Simulation summary

amorphous InGaZnO4 generated with a cooling rate of 270 K/ps, Zn atom (bonded to 4 O; 2.40 Å from the defect) at interstitial H (charge -1; as a hydroxyl; nearest metals Zn at 2.4 Å, Ga at 2.4 Å, Ga at 2.5 Å, In at 2.7 Å and Zn at 2.7 Å) by r²SCAN (remark: such values missed their lab check; a learned potential made the glass; the structure isn't a minimum in HSE06; it may ionize in a larger cell; metals trap two of the electrons, and in HSE06 such forms are almost never as stable as charge +1) → quadrupole coupling C_Q of ⁶⁷Zn -14.8 MHz, field-gradient asymmetry η 0.86